[r2SCAN] As1 Ba1 H1 Hg1 (P4/nmm): softest optical mode frequency at q = 0 (negative if unstable) = -27.95 cm^-1
[r2SCAN] Cu2 In1 Sn4 (R-3m): softest optical mode frequency at q = 0 (negative if unstable) = 52.89 cm^-1
[r2SCAN] tetrarooseveltite (bismuth(III) arsenate), (110) in-plane biaxial strain of -1.5%: softest optical mode frequency at q = 0 (negative if unstable) = 78.01 cm^-1, average ε∞ = 4.966, orientationally averaged refractive index in the long-wavelength limit = 2.228; vs observed: unstrained BiAsO4 (β, I41/a): refractive index = 2.2 (at 589 nm, only one index listed)
[PBEsol] Au2 Se1 (P-3m1): softest optical mode frequency at q = 0 (negative if unstable) = 99.10 cm^-1
[PBEsol] ordered Zr0.5Ti0.5Mn2 (F-43m): softest optical mode frequency at q = 0 (negative if unstable) = 157.4 cm^-1
[PBEsol] O2 S3 Sb2 Sr2 (C2/m), (001) in-plane biaxial strain of -2.4%: softest optical mode frequency at q = 0 (negative if unstable) = 64.15 cm^-1
[r2SCAN] La2 O6 Sn1 Sr1 (R3), using the CaLa2SnO6 cell parameters: softest optical mode frequency at q = 0 (negative if unstable) = 97.20 cm^-1, average ε∞ = 4.096, orientationally averaged refractive index in the long-wavelength limit = 2.024, optical anisotropy Δn (ne − no) = -0.080
[PBEsol] chalcopyrite zinc silicon phosphide (I-42d), -0.8% axial strain in the [100] direction: softest optical mode frequency at q = 0 (negative if unstable) = 100.8 cm^-1, direction-averaged lattice contribution to the thermal conductivity at 300 K = 27.36 W/m·K, κph(300 K) perpendicular to the c axis = 26.59 W/m·K, lattice thermal conductivity κL along c at 300 K = 28.88 W/m·K, average lattice thermal conductivity of the isotopically pure crystal at 300 K = 28.35 W/m·K
[r2SCAN] Al1 Ga1 N3 Sc1 (P3m1): softest optical mode frequency at q = 0 (negative if unstable) = 141.3 cm^-1, direction-averaged lattice contribution to the thermal conductivity at 300 K = 11.00 W/m·K, κph(300 K) perpendicular to the c axis = 12.07 W/m·K, lattice thermal conductivity κL along c at 300 K = 8.849 W/m·K, average lattice thermal conductivity of the isotopically pure crystal at 300 K = 11.04 W/m·K
[PBEsol] Ga1 Ni1 O3 (P63/mmc), (11-20) in-plane biaxial strain of -0.5%: softest optical mode frequency at q = 0 (negative if unstable) = 89.30 cm^-1
[LDA] ordered Rb0.5Na0.25K0.25H (Cmmm): softest optical mode frequency at q = 0 (negative if unstable) = -73.63 cm^-1
[PET-OMat-S (machine-learned potential)] L12 NbRh3: softest optical mode frequency at q = 0 (negative if unstable) = 145.3 cm^-1
[PBEsol] Sn2Ge3SiN8 (R3m), +0.75% uniaxial strain along [0001]: softest optical mode frequency at q = 0 (negative if unstable) = 116.4 cm^-1, direction-averaged lattice contribution to the thermal conductivity at 300 K = 13.34 W/m·K, κph(300 K) perpendicular to the c axis = 13.44 W/m·K, lattice thermal conductivity κL along c at 300 K = 13.13 W/m·K, average lattice thermal conductivity of the isotopically pure crystal at 300 K = 13.68 W/m·K
[HSE06] ordered CsK0.5Rb0.5AuP (Pm), P = 2 GPa: softest optical mode frequency at q = 0 (negative if unstable) = 40.72 cm^-1
[SevenNet-0 (machine-learned potential)] Al2 Mo5 V1 (P-4m2): softest optical mode frequency at q = 0 (negative if unstable) = 134.1 cm^-1
[HSE12s] Au1 Mo1 Ru1 (I4mm): softest optical mode frequency at q = 0 (negative if unstable) = 127.2 cm^-1